Simulation summary

Within HISS, interstitial O in alpha-Al2O3 (space group R-3c) (net spin 2 μB at charge +2 and 1 μB at charge +1) (remark: the same atoms are lower as another defect; the spin is unsure; such values missed their lab check) is found to have an effective phonon energy (charge +2, along the +2/+1 configuration coordinate) of 48 meV, a relaxation energy (charge +1, from the geometry of charge +2) of 1.93 eV, a Huang Rhys factor (charge +1, from the geometry of charge +2) of 32, an effective phonon energy (charge +1, along the +2/+1 configuration coordinate) of 55 meV and an emission width at 0 K (electron capture at charge +2) of 0.77 eV.
the aqueous cleavage of the Si-O bond of Si(CH3)3-OSi(OH)3 (a cluster model of a silylated oxide or low-k film) by H3PO4 with H3O⁺ (with 3 extra waters treated explicitly, 1 mol L⁻¹ preassembled etchant, direct pathway involving no adduct) was studied in r2SCAN-D4/SMD//B3LYP-D4 (remark: this method missed its lab check), where its Gibbs energy of the reactant complex relative to the separated reactants (25 °C) equals 12.0 kJ/mol, its Gibbs energy of the transition state relative to the separated reactants (Si-O forms, Si-O breaks and 2 H transfers, 25 °C) equals 99.3 kJ/mol and its Gibbs energy of the product complex relative to the separated reactants (25 °C) equals 3.6 kJ/mol.
Within rev-vdW-DF2//r2SCAN+rVV10, the reaction [C5H7O2]* + MoOCl4 → Cl* + [C5H7O2]MoOCl3* at a full inhibitor layer of acetylacetone (enol) (bound by Hacac → C5H7O2* + ½ H2; 2.7 per nm²) on clean W(110) surface (supercell area of 1.48 nm²) (remark: not checked against measurements; other bonds change too) is found to have a reaction energy (from the separated reactants to the adsorbed products) of -1.10 eV.
A Pt atom (bonded to 9 Pt at 2.75 to 2.85 Å and 1 Zr at 2.77 Å; in the electrode's outer plane) in a stack of metal-insulator-metal structure with Pt(111) electrodes and an amorphous ZrO2 dielectric was studied in r2SCAN ΔSCF (remark: atoms' shifts narrowly missed their lab check; one small model of the interface), where its core-level Pt 4f binding-energy shift (relative to the mean line inside the electrode) equals -0.11 eV.
RP Ba3Ti2O7 ((001) film at +2% biaxial strain, space group Fmm2) was studied in r2SCAN+rVV10 (remark: not checked against measurements), where its share of O in the valence band edge equals 0.98, its share of Ti in the conduction band edge equals 0.86 and its share of O in the conduction band edge equals 0.12.
N on O's site next to a vacancy of O in InGaZnO4 (space group P2/m) (with its cations ordered, on the O site with 2 Ga + 2 Zn neighbours at a mean 1.99 Å and the O site with 2 Ga + 2 Zn neighbours at a mean 1.99 Å, net spin 1 μB at charge +2 and 0 μB at charge +1, in a metastable form at charge +2) was studied in HISS (remark: the pair isn't bound at some charges; such values missed their lab check), where its vertical emission energy if radiative (electron capture at charge +2) equals 1.57 eV, its vertical photoionization energy (electron release from charge +1) equals 3.96 eV, its vertical emission energy if radiative (hole capture at charge +1) equals 0.08 eV and its vertical photoionization energy (hole release from charge +2) equals 2.47 eV.
MeCpH adsorbed on Rh(111) (MeCpH: 1-methylcyclopentadiene) was studied in rev-vdW-DF2, where its shortest bond from adsorbate C to surface Rh equals 2.11 Å and its longest C-C bond length within the adsorbate equals 1.53 Å.
The reaction 1/2 H2(g) → H(surface) on rearranged form of bare C54-TiSi2(001), after adsorbing 3.8 H per nm² (cell area 1.57 nm²) was studied in rev-vdW-DF2//r2SCAN+rVV10 (remark: not checked against measurements), where its mean reaction energy (from zero up to this coverage) equals -0.14 eV and its mean reaction energy (from 0.6 per nm² up to this coverage) equals -0.12 eV.
Within ωB97X-D3(BJ), the gas-phase protolysis MoCp(CO)2(NO) + N2H4 → Mo(NH2NH)(CO)2(NO) + CpH is found to have an activation entropy at 298 K and 1 bar (from separated reactants, singlet path) of -187.0 J/(mol K) and a zero-point contribution to the activation enthalpy (from separated reactants, singlet path) of -8.7 kJ/mol.
A surface Co atom (bonded to 9 Co, and to F of the adsorbate; 0.1 Å above the adsorbate-free surface's top heavy atom; one of 7 alike) beside reacted SF6 (split into F4S (on Co) and 2 × F (on Co)) on clean Co(0001) surface (surface coverage 1.19 nm⁻²) was studied in PBEsol ΔSCF on r2SCAN+rVV10 geometries (remark: its lab check passed, but had no case like this; other products may be lower; about the mean of a spin-split line), where its core-level Co 2p3/2 binding-energy shift (relative to the substrate's own line) equals -0.21 eV.
An H atom (neighbours Ga at 1.54 Å (which has 4 O); nearest O at 2.45 and 2.71 Å) at an O vacancy holding one H (charge -1; as H on metal; the missing O was bonded to 3 Ga; nearest metals Ga at 1.7 Å, Ga at 1.9 Å, Ga at 2.3 Å, Ga at 3.4 Å and Ga at 3.6 Å) in amorphous Ga2O3 was studied in HSE06 on r2SCAN geometries (remark: such values missed their lab check, which had only other elements; a learned potential made the glass; metals trap two of the electrons, and in HSE06 such forms are almost never as stable as charge +1), where its quadrupole coupling C_Q of ²H equals 0.076 MHz and its field-gradient asymmetry η equals 0.12.
Within HSE06 (partly with r2SCAN force constants) + T-matrix and Boltzmann transport, C_Ge in zincblende Ge0.5Si0.5 (ordered structure, neutral charge state, defect concentration 1×10²⁰ cm⁻³) (remark: the same calculation in r2SCAN missed its lab check; the real, disordered material conducts heat much less well) is found to have a lattice thermal conductivity at 300 K (free paths limited by boundaries to 20 nm) of 7.93 W/(m K), a lattice thermal conductivity at 300 K (free paths limited by boundaries to 100 nm) of 17.7 W/(m K) and a lattice thermal conductivity at 300 K (free paths limited by boundaries to 1000 nm) of 39.7 W/(m K).
Trimethylaluminium adsorbed on a full inhibitor layer of bis(dimethylamino)dimethylsilane (bound by SiMe2(NMe2)2 → SiC6H17N2* + ½ H2; 1.9 per nm²) on clean Ru(0001) surface (supercell area of 1.57 nm²) was studied in transition-state theory on optB88-vdW//r2SCAN+rVV10 (remark: not checked against measurements; with estimated vibrations), where its Arrhenius activation energy of molecular desorption (250 °C) equals 1.10 eV, its log10 of the rate constant of molecular desorption in s⁻¹ (150 °C) equals 5.4, its log10 of the rate constant of molecular desorption in s⁻¹ (250 °C) equals 7.9 and its log10 of the rate constant of molecular desorption in s⁻¹ (350 °C) equals 9.6.
Within r2SCAN-D4//ωB97X-D3(BJ), RhF⁻ formation through loss of neutral NH2 in DEA to gaseous RhF(NH2) (remark: not checked against measurements; a ground state's spin is unsure; an electronic state is unsure) is found to have a thermochemical threshold energy at 0 K of 1.53 eV.
The Si_Hf–O_i center in monoclinic hafnium(IV) oxide (space group No. 14) (charge -2, on the O site with 3 Hf at 2.04 to 2.14 Å, atom: Hf with 8 O at 2.04 to 2.34 Å, 1.9 Å from the defect) was studied in PBEsol ΔSCF on r2SCAN geometries (remark: such values missed their lab check, which had only other elements; the frozen core may make Hf's shifts 10 to 20% too large), where its core-level Hf 4f binding-energy shift (relative to the perfect crystal) equals -0.50 eV.
Within DFT-PBEsol, the step along [1-12] on the (110) surface of cubic copper (space group No. 225) (8-fold coordinated Cu atom (neighbors within 3.03 Å) on the stepped (5 3 -1) surface with 4.1 Å wide terraces and unreconstructed single-layer steps) is found to have an outward displacement from the bulk site (normal to the vicinal surface) of -0.05 Å, a mean change in its bond lengths from the bulk of -1.2 % and a centre of its occupied d states (relative to the Fermi level) of -2.47 eV.